Relaxed structures from a DFT study of (CH3)3CNH2 adsorbed on Rh(111) precovered with 1.9 (Cp) per nm²

They can include metastable forms and reference structures, such as a clean host or a free molecule. Learned potentials proposed many of the starting structures, and made any amorphous part.

A slab (C19H26NRh100), relaxed in rev-vdW-DF2 with the first 50 atoms held:
146
Lattice="13.4753 0 0 -6.7377 11.67 0 0 0 25" pbc="T T F"
Rh 0 1.556 6
Rh 2.695 1.556 6
Rh 5.39 1.556 6
Rh 8.085 1.556 6
Rh 10.78 1.556 6
Rh -1.347 3.89 6
Rh 1.348 3.89 6
Rh 4.043 3.89 6
Rh 6.738 3.89 6
Rh 9.433 3.89 6
Rh -2.695 6.224 6
Rh 0 6.224 6
Rh 2.695 6.224 6
Rh 5.39 6.224 6
Rh 8.085 6.224 6
Rh -4.043 8.558 6
Rh -1.347 8.558 6
Rh 1.348 8.558 6
Rh 4.043 8.558 6
Rh 6.738 8.558 6
Rh -5.39 10.892 6
Rh -2.695 10.892 6
Rh 0 10.892 6
Rh 2.695 10.892 6
Rh 5.39 10.892 6
Rh 1.348 0.778 8.2
Rh 4.043 0.778 8.2
Rh 6.738 0.778 8.2
Rh 9.433 0.778 8.2
Rh 12.128 0.778 8.2
Rh 0 3.112 8.2
Rh 2.695 3.112 8.2
Rh 5.39 3.112 8.2
Rh 8.085 3.112 8.2
Rh 10.78 3.112 8.2
Rh -1.347 5.446 8.2
Rh 1.348 5.446 8.2
Rh 4.043 5.446 8.2
Rh 6.738 5.446 8.2
Rh 9.433 5.446 8.2
Rh -2.695 7.78 8.2
Rh 0 7.78 8.2
Rh 2.695 7.78 8.2
Rh 5.39 7.78 8.2
Rh 8.085 7.78 8.2
Rh -4.043 10.114 8.2
Rh -1.347 10.114 8.2
Rh 1.348 10.114 8.2
Rh 4.043 10.114 8.2
Rh 6.738 10.114 8.2
Rh 9.433 2.336 10.344
Rh -0.002 9.333 10.341
Rh 5.391 9.334 10.344
Rh 0.015 0.003 10.374
Rh 2.696 0 10.374
Rh -1.34 2.342 10.382
Rh 1.351 2.336 10.383
Rh 4.032 2.333 10.364
Rh 6.73 2.344 10.383
Rh -2.684 4.658 10.37
Rh -0.001 4.667 10.375
Rh 2.688 4.659 10.366
Rh 5.394 4.667 10.38
Rh 8.077 4.671 10.375
Rh -4.043 7.003 10.372
Rh -1.34 6.995 10.369
Rh 1.338 6.995 10.376
Rh 4.05 6.986 10.378
Rh 6.736 6.995 10.375
Rh -5.394 9.349 10.373
Rh -2.699 9.345 10.373
Rh 2.694 9.338 10.375
Rh -1.358 11.666 10.374
Rh 1.355 11.665 10.371
Rh 4.038 11.667 10.376
Rh -0.032 1.536 12.503
Rh 5.409 1.553 12.504
Rh 8.087 1.551 12.511
Rh 10.764 1.553 12.521
Rh 4.019 3.877 12.515
Rh 9.442 3.864 12.507
Rh -2.721 6.237 12.499
Rh 2.702 6.247 12.504
Rh -4.047 8.531 12.503
Rh -1.332 8.566 12.508
Rh 1.338 8.566 12.515
Rh 4.041 8.562 12.511
Rh 6.714 8.58 12.516
Rh 0 10.878 12.509
Rh 5.38 10.879 12.512
Rh 2.703 1.562 12.603
Rh 1.354 3.897 12.6
Rh 8.092 6.231 12.595
Rh -1.365 3.876 12.709
Rh 6.74 3.863 12.708
Rh -0.001 6.249 12.703
Rh 5.369 6.24 12.712
Rh -5.411 10.883 12.711
Rh -2.678 10.88 12.699
Rh 2.679 10.893 12.672
C 2.716 0.981 14.64
C 0.859 4.199 14.639
C 7.591 5.944 14.636
C 1.534 0.093 14.704
C 3.895 0.089 14.697
C -0.5 3.612 14.701
C 6.016 4.167 14.733
C 7.419 4.478 14.698
C -1.472 4.673 14.731
C 5.27 5.444 14.735
C 0.666 5.665 14.699
C -0.741 5.957 14.729
C 6.229 6.514 14.705
C -4.765 10.393 14.732
C -3.287 10.391 14.728
N 2.947 10.765 14.827
H 7.946 1.213 14.918
H 3.181 9.765 14.918
H 0.217 10.562 14.915
H 3.839 11.272 14.923
H 0.569 0.43 15.088
H 4.864 0.426 15.069
H -0.685 2.606 15.083
H 5.597 3.247 15.146
H 8.204 3.813 15.066
H -2.48 4.577 15.138
H 4.263 5.529 15.145
H 1.44 6.34 15.071
H -1.176 6.876 15.126
H 6.033 7.522 15.077
H -5.347 9.565 15.14
H -2.703 9.559 15.126
H 2.727 1.916 15.212
H 1.674 3.745 15.213
H 8.414 6.423 15.181
C 8.484 0.984 15.86
H 9.415 1.573 15.87
H 0.953 9.262 15.883
C 0.748 10.346 15.862
C 2.036 11.159 15.956
H 7.857 1.304 16.707
H 0.082 10.592 16.704
H 3.003 9.77 17.34
C 2.768 10.844 17.269
H 3.709 11.411 17.34
H 2.142 11.113 18.133

A slab (C19H26NRh100), relaxed in rev-vdW-DF2 with the first 50 atoms held:
146
Lattice="13.4753 0 0 -6.7377 11.67 0 0 0 25" pbc="T T F"
Rh 0 1.556 6
Rh 2.695 1.556 6
Rh 5.39 1.556 6
Rh 8.085 1.556 6
Rh 10.78 1.556 6
Rh -1.347 3.89 6
Rh 1.348 3.89 6
Rh 4.043 3.89 6
Rh 6.738 3.89 6
Rh 9.433 3.89 6
Rh -2.695 6.224 6
Rh 0 6.224 6
Rh 2.695 6.224 6
Rh 5.39 6.224 6
Rh 8.085 6.224 6
Rh -4.043 8.558 6
Rh -1.347 8.558 6
Rh 1.348 8.558 6
Rh 4.043 8.558 6
Rh 6.738 8.558 6
Rh -5.39 10.892 6
Rh -2.695 10.892 6
Rh 0 10.892 6
Rh 2.695 10.892 6
Rh 5.39 10.892 6
Rh 1.348 0.778 8.2
Rh 4.043 0.778 8.2
Rh 6.738 0.778 8.2
Rh 9.433 0.778 8.2
Rh 12.128 0.778 8.2
Rh 0 3.112 8.2
Rh 2.695 3.112 8.2
Rh 5.39 3.112 8.2
Rh 8.085 3.112 8.2
Rh 10.78 3.112 8.2
Rh -1.347 5.446 8.2
Rh 1.348 5.446 8.2
Rh 4.043 5.446 8.2
Rh 6.738 5.446 8.2
Rh 9.433 5.446 8.2
Rh -2.695 7.78 8.2
Rh 0 7.78 8.2
Rh 2.695 7.78 8.2
Rh 5.39 7.78 8.2
Rh 8.085 7.78 8.2
Rh -4.043 10.114 8.2
Rh -1.347 10.114 8.2
Rh 1.348 10.114 8.2
Rh 4.043 10.114 8.2
Rh 6.738 10.114 8.2
Rh 9.434 2.335 10.342
Rh 0 9.335 10.343
Rh 5.391 9.335 10.342
Rh 0.017 0.004 10.373
Rh 2.698 0.006 10.377
Rh 5.379 0.004 10.379
Rh -1.339 2.343 10.381
Rh 1.357 2.339 10.383
Rh 4.033 2.339 10.383
Rh 6.729 2.341 10.379
Rh -2.681 4.658 10.367
Rh 0.004 4.666 10.379
Rh 2.695 4.657 10.384
Rh 5.386 4.663 10.377
Rh 8.071 4.66 10.371
Rh -4.044 7.003 10.366
Rh -1.332 6.995 10.367
Rh 1.344 6.989 10.381
Rh 4.048 6.985 10.373
Rh 6.723 6.996 10.371
Rh 2.695 9.339 10.375
Rh -5.393 9.351 10.37
Rh -2.695 9.352 10.372
Rh 1.357 11.664 10.373
Rh 4.04 11.668 10.376
Rh -0.031 1.536 12.502
Rh 5.416 1.542 12.501
Rh 8.099 1.558 12.511
Rh 10.766 1.556 12.517
Rh 9.433 3.873 12.507
Rh -2.721 6.239 12.502
Rh 8.109 6.241 12.505
Rh 2.696 6.26 12.502
Rh -4.045 8.528 12.505
Rh -1.332 8.567 12.508
Rh 1.339 8.57 12.518
Rh 4.052 8.569 12.51
Rh 6.718 8.569 12.517
Rh 0.006 10.879 12.512
Rh 5.385 10.878 12.51
Rh 2.691 1.556 12.604
Rh 1.344 3.892 12.601
Rh 4.042 3.892 12.605
Rh -1.37 3.877 12.704
Rh 6.758 3.879 12.7
Rh 5.392 6.25 12.705
Rh -0.001 6.25 12.704
Rh -5.412 10.876 12.704
Rh -2.677 10.881 12.701
Rh 2.686 10.899 12.673
C 2.682 0.968 14.642
C 0.833 4.189 14.64
C 4.555 4.185 14.643
C 1.511 0.064 14.703
C 3.871 0.09 14.698
C -0.529 3.61 14.699
C 5.914 3.602 14.699
C -1.495 4.676 14.725
C 6.883 4.665 14.725
C 0.648 5.657 14.7
C 4.742 5.652 14.703
C 6.149 5.948 14.726
C -0.758 5.956 14.725
C -4.77 10.371 14.726
C -3.293 10.386 14.725
N 2.942 10.719 14.826
H 8.376 1.454 14.919
H 2.989 9.693 14.914
H 0.232 11.017 14.907
H 3.912 11.053 14.921
H 0.542 0.389 15.086
H 4.832 0.437 15.079
H -0.72 2.605 15.081
H 6.103 2.597 15.08
H -2.507 4.586 15.123
H 7.895 4.572 15.123
H 1.42 6.328 15.082
H 3.972 6.323 15.086
H -1.19 6.876 15.122
H 6.582 6.866 15.124
H -5.344 9.532 15.123
H -2.701 9.561 15.127
H 2.673 1.893 15.226
H 1.633 3.729 15.228
H 3.752 3.724 15.227
C 8.847 1.124 15.866
H 9.87 1.535 15.883
H 0.708 9.604 15.882
C 0.706 10.706 15.859
C 2.12 11.27 15.957
H 8.284 1.552 16.709
H 0.091 11.073 16.695
H 2.811 9.723 17.338
C 2.78 10.822 17.269
H 3.81 11.204 17.342
H 2.215 11.2 18.134

A slab (C19H26NRh100), relaxed in rev-vdW-DF2 with the first 50 atoms held:
146
Lattice="13.4753 0 0 -6.7377 11.67 0 0 0 25" pbc="T T F"
Rh 0 1.556 6
Rh 2.695 1.556 6
Rh 5.39 1.556 6
Rh 8.085 1.556 6
Rh 10.78 1.556 6
Rh -1.347 3.89 6
Rh 1.348 3.89 6
Rh 4.043 3.89 6
Rh 6.738 3.89 6
Rh 9.433 3.89 6
Rh -2.695 6.224 6
Rh 0 6.224 6
Rh 2.695 6.224 6
Rh 5.39 6.224 6
Rh 8.085 6.224 6
Rh -4.043 8.558 6
Rh -1.347 8.558 6
Rh 1.348 8.558 6
Rh 4.043 8.558 6
Rh 6.738 8.558 6
Rh -5.39 10.892 6
Rh -2.695 10.892 6
Rh 0 10.892 6
Rh 2.695 10.892 6
Rh 5.39 10.892 6
Rh 1.348 0.778 8.2
Rh 4.043 0.778 8.2
Rh 6.738 0.778 8.2
Rh 9.433 0.778 8.2
Rh 12.128 0.778 8.2
Rh 0 3.112 8.2
Rh 2.695 3.112 8.2
Rh 5.39 3.112 8.2
Rh 8.085 3.112 8.2
Rh 10.78 3.112 8.2
Rh -1.347 5.446 8.2
Rh 1.348 5.446 8.2
Rh 4.043 5.446 8.2
Rh 6.738 5.446 8.2
Rh 9.433 5.446 8.2
Rh -2.695 7.78 8.2
Rh 0 7.78 8.2
Rh 2.695 7.78 8.2
Rh 5.39 7.78 8.2
Rh 8.085 7.78 8.2
Rh -4.043 10.114 8.2
Rh -1.347 10.114 8.2
Rh 1.348 10.114 8.2
Rh 4.043 10.114 8.2
Rh 6.738 10.114 8.2
Rh 9.435 2.337 10.341
Rh -0.001 9.334 10.345
Rh 5.393 9.335 10.344
Rh 0.017 0.004 10.381
Rh 2.697 0 10.381
Rh 5.377 0.002 10.383
Rh 10.778 0 10.377
Rh -1.344 2.345 10.374
Rh 4.038 2.344 10.364
Rh 6.735 2.344 10.373
Rh 1.352 2.352 10.378
Rh -2.684 4.662 10.371
Rh 0.002 4.667 10.374
Rh 2.694 4.66 10.392
Rh 5.391 4.666 10.374
Rh 8.075 4.666 10.372
Rh -1.341 7 10.361
Rh 1.351 6.992 10.367
Rh 4.048 6.987 10.376
Rh 6.724 6.998 10.373
Rh 9.429 7.002 10.37
Rh -5.385 9.341 10.374
Rh -2.704 9.344 10.374
Rh 2.696 9.342 10.377
Rh 1.354 11.666 10.371
Rh -0.015 1.538 12.503
Rh 5.402 1.539 12.504
Rh 2.7 1.58 12.514
Rh 8.098 1.56 12.508
Rh 10.767 1.56 12.514
Rh 9.435 3.873 12.509
Rh -2.721 6.238 12.501
Rh 8.104 6.24 12.502
Rh 2.697 6.261 12.503
Rh -1.325 8.554 12.509
Rh 1.339 8.563 12.519
Rh 4.047 8.572 12.514
Rh 6.704 8.567 12.515
Rh 0.004 10.889 12.509
Rh 5.384 10.892 12.513
Rh 4.049 3.881 12.604
Rh -0.012 6.252 12.599
Rh -4.044 8.544 12.589
Rh -1.375 3.886 12.706
Rh 1.347 3.897 12.703
Rh 6.759 3.876 12.697
Rh 5.393 6.245 12.714
Rh -5.417 10.898 12.711
Rh -2.673 10.902 12.71
Rh 2.685 10.903 12.673
C 4.56 4.168 14.643
C -0.078 5.7 14.636
C -4.04 9.103 14.632
C -0.749 3.423 14.738
C 0.729 3.466 14.737
C 5.915 3.576 14.697
C 6.893 4.63 14.726
C -1.232 4.777 14.699
C 1.125 4.847 14.693
C 4.76 5.635 14.708
C 6.17 5.918 14.731
C -5.223 9.983 14.699
C -2.865 9.997 14.698
C -4.792 11.353 14.736
C -3.312 11.363 14.737
N 2.904 10.736 14.832
H 8.464 1.536 14.899
H 2.902 9.71 14.928
H 3.888 11.026 14.933
H 0.199 11.192 14.901
H -1.308 2.575 15.137
H 6.094 2.563 15.063
H 7.905 4.526 15.121
H -2.211 5.091 15.068
H 2.076 5.222 15.069
H 4.004 6.319 15.098
H 6.61 6.831 15.136
H 7.283 9.637 15.065
H -1.896 9.656 15.066
H 1.354 0.495 15.161
H 4.003 0.52 15.155
H 1.338 2.668 15.165
H 3.751 3.697 15.216
H -0.103 6.649 15.184
H -4.031 8.148 15.171
C 0.659 10.842 15.847
C 8.9 1.186 15.856
H 9.94 1.549 15.894
H 0.61 9.74 15.859
C 2.099 11.334 15.952
H 8.34 1.642 16.686
H 0.063 11.229 16.688
H 2.7 9.763 17.349
C 2.724 10.861 17.273
H 3.772 11.192 17.353
H 2.172 11.274 18.13

A slab (C19H26NRh100), relaxed in rev-vdW-DF2 with the first 50 atoms held:
146
Lattice="13.4753 0 0 -6.7377 11.67 0 0 0 25" pbc="T T F"
Rh 0 1.556 6
Rh 2.695 1.556 6
Rh 5.39 1.556 6
Rh 8.085 1.556 6
Rh 10.78 1.556 6
Rh -1.347 3.89 6
Rh 1.348 3.89 6
Rh 4.043 3.89 6
Rh 6.738 3.89 6
Rh 9.433 3.89 6
Rh -2.695 6.224 6
Rh 0 6.224 6
Rh 2.695 6.224 6
Rh 5.39 6.224 6
Rh 8.085 6.224 6
Rh -4.043 8.558 6
Rh -1.347 8.558 6
Rh 1.348 8.558 6
Rh 4.043 8.558 6
Rh 6.738 8.558 6
Rh -5.39 10.892 6
Rh -2.695 10.892 6
Rh 0 10.892 6
Rh 2.695 10.892 6
Rh 5.39 10.892 6
Rh 1.348 0.778 8.2
Rh 4.043 0.778 8.2
Rh 6.738 0.778 8.2
Rh 9.433 0.778 8.2
Rh 12.128 0.778 8.2
Rh 0 3.112 8.2
Rh 2.695 3.112 8.2
Rh 5.39 3.112 8.2
Rh 8.085 3.112 8.2
Rh 10.78 3.112 8.2
Rh -1.347 5.446 8.2
Rh 1.348 5.446 8.2
Rh 4.043 5.446 8.2
Rh 6.738 5.446 8.2
Rh 9.433 5.446 8.2
Rh -2.695 7.78 8.2
Rh 0 7.78 8.2
Rh 2.695 7.78 8.2
Rh 5.39 7.78 8.2
Rh 8.085 7.78 8.2
Rh -4.043 10.114 8.2
Rh -1.347 10.114 8.2
Rh 1.348 10.114 8.2
Rh 4.043 10.114 8.2
Rh 6.738 10.114 8.2
Rh 9.435 2.34 10.347
Rh -0.002 9.334 10.342
Rh 5.395 9.334 10.344
Rh 0.015 0.005 10.372
Rh 2.696 0 10.373
Rh -1.339 2.345 10.381
Rh 1.351 2.338 10.382
Rh 4.032 2.335 10.364
Rh 6.729 2.334 10.365
Rh -2.681 4.662 10.369
Rh 0 4.669 10.375
Rh 2.686 4.663 10.364
Rh 5.391 4.67 10.377
Rh 8.08 4.675 10.375
Rh -1.34 6.996 10.37
Rh 1.339 6.997 10.377
Rh 4.049 6.985 10.378
Rh 6.741 6.994 10.379
Rh 9.424 6.998 10.391
Rh -2.699 9.345 10.374
Rh 2.695 9.338 10.373
Rh -5.393 9.351 10.373
Rh -1.358 11.666 10.377
Rh 1.356 11.666 10.373
Rh 4.039 11.668 10.375
Rh -0.032 1.539 12.502
Rh 5.412 1.57 12.505
Rh 8.083 1.564 12.509
Rh 10.766 1.558 12.518
Rh 4.023 3.882 12.517
Rh 9.442 3.863 12.507
Rh -2.707 6.242 12.503
Rh 2.708 6.249 12.508
Rh -4.035 8.542 12.504
Rh -1.327 8.573 12.511
Rh 1.339 8.571 12.516
Rh 4.039 8.566 12.504
Rh 6.717 8.587 12.514
Rh 0.003 10.885 12.512
Rh 5.382 10.882 12.51
Rh 2.706 1.57 12.596
Rh 1.357 3.901 12.598
Rh 6.732 3.872 12.591
Rh -1.36 3.879 12.713
Rh 5.369 6.239 12.713
Rh 8.105 6.228 12.705
Rh 0.004 6.253 12.706
Rh -5.409 10.891 12.709
Rh -2.676 10.889 12.702
Rh 2.683 10.902 12.668
C 2.72 1.009 14.635
C 0.876 4.204 14.638
C 6.701 4.426 14.634
C 1.53 0.133 14.697
C 3.89 0.107 14.697
C -0.479 3.611 14.701
C -1.454 4.668 14.735
C 5.541 5.341 14.703
C 7.899 5.287 14.691
C 0.679 5.669 14.699
C -0.729 5.956 14.734
C 6.013 6.698 14.739
C 7.492 6.665 14.734
C -4.781 10.43 14.733
C -3.302 10.413 14.733
N 2.936 10.71 14.821
H 8.371 1.455 14.938
H 2.976 9.684 14.903
H 0.229 11.025 14.909
H 3.909 11.039 14.915
H 4.859 0.443 15.071
H 0.567 0.478 15.075
H -0.661 2.606 15.084
H 8.858 4.921 15.06
H 4.566 5.02 15.076
H 1.453 6.345 15.069
H -1.166 6.873 15.132
H 5.45 7.537 15.15
H -2.726 9.579 15.137
H 2.741 1.946 15.201
H 6.682 3.474 15.176
H 1.694 3.753 15.21
H -2.454 4.565 15.158
H 8.098 7.463 15.164
H -5.376 9.619 15.155
C 8.857 1.116 15.874
H 9.883 1.52 15.879
H 0.7 9.603 15.875
C 0.703 10.706 15.858
C 2.12 11.261 15.956
H 8.308 1.54 16.729
H 0.091 11.072 16.697
H 2.808 9.701 17.325
C 2.781 10.8 17.264
H 3.814 11.178 17.338
H 2.22 11.175 18.133
